{"formula": "AgCu₂Ti", "sg": "P4mm", "xc": "DFT (PBEsol)", "formation energy per atom [eV/atom]": 0.0}
{"formula": "InP", "sg": "P-6m2", "xc": "RPA@r2SCAN", "formation energy per atom [eV/atom]": 0.1, "experiment": "InP (F-43m): formation enthalpy -22 kcal/mol"}